Computed values

monoclinic SnPb₅S₆ (space group C2/m) / r²SCAN+rVV10 / mean Bader basin volume V_Bader of Pb: 24.3 Å^3 / mean Bader basin volume V_Bader of Sn: 22.5 Å^3 / mean Bader basin volume V_Bader of S: 27.8 Å^3
monoclinic Sc₃Mg₄Si₈O₂₄ (space group P2) / r2SCAN / mean Bader basin volume V_Bader of Mg: 5.0 Å^3 / mean Bader basin volume V_Bader of Sc: 9.0 Å^3 / mean Bader basin volume V_Bader of Si: 2.8 Å^3 / mean Bader basin volume V_Bader of O: 15.7 Å^3
monoclinic Al₁₁CuY (space group C2/m) / r2SCAN / mean Bader basin volume V_Bader of Y: 16.7 Å^3 / mean Bader basin volume V_Bader of Cu: 19.9 Å^3 / mean Bader basin volume V_Bader of Al: 16.5 Å^3
monoclinic MoAgRbO₄ (space group P2₁/m) / r2SCAN / mean Bader basin volume V_Bader of Rb: 27.3 Å^3 / mean Bader basin volume V_Bader of Ag: 21.3 Å^3 / mean Bader basin volume V_Bader of Mo: 11.1 Å^3 / mean Bader basin volume V_Bader of O: 17.7 Å^3
orthorhombic Ag₃Er₂CsTe₅ (space group Cmcm) / r²SCAN+rVV10 / mean Bader basin volume V_Bader of Cs: 36.8 Å^3 / mean Bader basin volume V_Bader of Ag: 22.9 Å^3 / mean Bader basin volume V_Bader of Er: 17.0 Å^3 / mean Bader basin volume V_Bader of Te: 39.3 Å^3
cubic Co₂TiZr (space group Fm3̄m) / r2SCAN / mean Bader basin volume V_Bader of Zr: 13.6 Å^3 / mean Bader basin volume V_Bader of Ti: 10.7 Å^3 / mean Bader basin volume V_Bader of Co: 17.8 Å^3
Cr2MnZnN (space group Amm2) / r2SCAN / mean Bader basin volume V_Bader of Cr: 11.8 Å^3 / mean Bader basin volume V_Bader of Mn: 11.8 Å^3 / mean Bader basin volume V_Bader of Zn: 17.4 Å^3 / mean Bader basin volume V_Bader of N: 9.8 Å^3
orthorhombic LiO₂ (lithium superoxide) (space group Pbca) / r2SCAN / mean Bader basin volume V_Bader of Li: 3.1 Å^3 / mean Bader basin volume V_Bader of O: 12.8 Å^3
cubic CuPt₇ (space group Fm3̄m) / r2SCAN / mean Bader basin volume V_Bader of Pt: 15.5 Å^3 / mean Bader basin volume V_Bader of Cu: 10.1 Å^3
monoclinic Pt₂CoLa₆Br₃ (space group C2/m) / r²SCAN+rVV10 / mean Bader basin volume V_Bader of La: 25.0 Å^3 / mean Bader basin volume V_Bader of Co: 26.3 Å^3 / mean Bader basin volume V_Bader of Pt: 34.6 Å^3 / mean Bader basin volume V_Bader of Br: 36.3 Å^3
cerussite (lead carbonate) (space group Pnma) / r2SCAN / mean Bader basin volume V_Bader of Pb: 20.9 Å^3 / mean Bader basin volume V_Bader of C: 3.0 Å^3 / mean Bader basin volume V_Bader of O: 14.5 Å^3
tetragonal FeCuI₄ (space group I4̄) / r²SCAN+U+rVV10 / mean Bader basin volume V_Bader of Cu: 16.2 Å^3 / mean Bader basin volume V_Bader of Fe: 14.4 Å^3 / mean Bader basin volume V_Bader of I: 44.8 Å^3
AgCrSe2 (space group P-3m1) / r2SCAN / mean Bader basin volume V_Bader of Ag: 19.0 Å^3 / mean Bader basin volume V_Bader of Cr: 10.7 Å^3 / mean Bader basin volume V_Bader of Se: 24.8 Å^3
tetragonal Bi₂AgCa (space group P4/nmm) / r²SCAN+rVV10 / mean Bader basin volume V_Bader of Ca: 14.7 Å^3 / mean Bader basin volume V_Bader of Ag: 22.6 Å^3 / mean Bader basin volume V_Bader of Bi: 34.7 Å^3
monoclinic WRb₂Cl₂F₄ (space group C2/m) / r²SCAN+U / mean Bader basin volume V_Bader of Rb: 26.7 Å^3 / mean Bader basin volume V_Bader of W: 11.8 Å^3 / mean Bader basin volume V_Bader of Cl: 31.7 Å^3 / mean Bader basin volume V_Bader of F: 16.8 Å^3
monoclinic Nb₅ScC₃ (space group C2/m) / r2SCAN / mean Bader basin volume V_Bader of Sc: 10.1 Å^3 / mean Bader basin volume V_Bader of Nb: 16.6 Å^3 / mean Bader basin volume V_Bader of C: 12.5 Å^3
tetragonal FeLi₆Br₈ (space group I4/mmm) / r²SCAN+U / mean Bader basin volume V_Bader of Li: 3.9 Å^3 / mean Bader basin volume V_Bader of Fe: 11.9 Å^3 / mean Bader basin volume V_Bader of Br: 36.6 Å^3
tetragonal AgPd₃Mg₂ (space group P4/mmm) / r2SCAN / mean Bader basin volume V_Bader of Mg: 5.4 Å^3 / mean Bader basin volume V_Bader of Pd: 22.4 Å^3 / mean Bader basin volume V_Bader of Ag: 16.4 Å^3
monoclinic Ti₈Pb₈O₂₃ (space group Pm) / r²SCAN+U / mean Bader basin volume V_Bader of Pb: 20.1 Å^3 / mean Bader basin volume V_Bader of Ti: 8.0 Å^3 / mean Bader basin volume V_Bader of O: 12.8 Å^3
ScVO2(SeO3)2 (space group P21/c) / r2SCAN / mean Bader basin volume V_Bader of Sc: 8.4 Å^3 / mean Bader basin volume V_Bader of V: 7.4 Å^3 / mean Bader basin volume V_Bader of Se: 16.3 Å^3 / mean Bader basin volume V_Bader of O: 15.5 Å^3
tetragonal AlIn₂AuBa (space group I4mm) / r2SCAN / mean Bader basin volume V_Bader of Ba: 27.2 Å^3 / mean Bader basin volume V_Bader of Au: 31.7 Å^3 / mean Bader basin volume V_Bader of In: 26.7 Å^3 / mean Bader basin volume V_Bader of Al: 18.1 Å^3
triclinic C₁₃H₁₄F₂N₆O₂ (space group P1̄) / r²SCAN+rVV10 / mean Bader basin volume V_Bader of C: 8.9 Å^3 / mean Bader basin volume V_Bader of H: 5.1 Å^3 / mean Bader basin volume V_Bader of O: 17.2 Å^3 / mean Bader basin volume V_Bader of N: 13.9 Å^3 / mean Bader basin volume V_Bader of F: 15.6 Å^3
monoclinic MoPaPb₂O₆ (space group C2/m) / r²SCAN+U / mean Bader basin volume V_Bader of Pb: 21.1 Å^3 / mean Bader basin volume V_Bader of Pa: 15.3 Å^3 / mean Bader basin volume V_Bader of Mo: 12.4 Å^3 / mean Bader basin volume V_Bader of O: 13.3 Å^3
tetragonal Fe₃Sc₂Si₅ (space group P4/mnc) / r2SCAN / mean Bader basin volume V_Bader of Sc: 10.4 Å^3 / mean Bader basin volume V_Bader of Fe: 12.7 Å^3 / mean Bader basin volume V_Bader of Si: 14.9 Å^3
rhombohedral Sb₂Po₂Se (space group R3̄m) / r²SCAN+rVV10 / mean Bader basin volume V_Bader of Sb: 25.9 Å^3 / mean Bader basin volume V_Bader of Po: 40.4 Å^3 / mean Bader basin volume V_Bader of Se: 28.2 Å^3
tetragonal GdB₄ (gadolinium tetraboride) (space group P4/mbm) / r2SCAN / mean Bader basin volume V_Bader of Gd: 15.7 Å^3 / mean Bader basin volume V_Bader of B: 8.9 Å^3
triclinic C₁₃H₄BF₁₀NO₂S (space group P1̄) / r²SCAN+rVV10 / mean Bader basin volume V_Bader of F: 15.0 Å^3
tetragonal PtNi₂Si (space group P4/mmm) / r2SCAN / mean Bader basin volume V_Bader of Ni: 10.1 Å^3 / mean Bader basin volume V_Bader of Pt: 16.9 Å^3 / mean Bader basin volume V_Bader of Si: 10.3 Å^3
La2ScPt4Si3 (space group P-4m2) / r2SCAN / mean Bader basin volume V_Bader of La: 20.7 Å^3 / mean Bader basin volume V_Bader of Sc: 10.8 Å^3 / mean Bader basin volume V_Bader of Pt: 24.3 Å^3 / mean Bader basin volume V_Bader of Si: 14.2 Å^3
tetragonal ZnPt₄Sr₂Ge₃ (space group P4̄m2) / r2SCAN / mean Bader basin volume V_Bader of Sr: 17.6 Å^3 / mean Bader basin volume V_Bader of Pt: 24.4 Å^3 / mean Bader basin volume V_Bader of Zn: 13.8 Å^3 / mean Bader basin volume V_Bader of Ge: 16.5 Å^3
tetragonal InZn₃Ba₄ (space group I4/mmm) / r2SCAN / mean Bader basin volume V_Bader of Ba: 31.5 Å^3 / mean Bader basin volume V_Bader of Zn: 37.0 Å^3 / mean Bader basin volume V_Bader of In: 45.6 Å^3
monoclinic AlInTi₄ (space group C2/m) / r2SCAN / mean Bader basin volume V_Bader of Ti: 14.9 Å^3 / mean Bader basin volume V_Bader of In: 24.8 Å^3 / mean Bader basin volume V_Bader of Al: 21.0 Å^3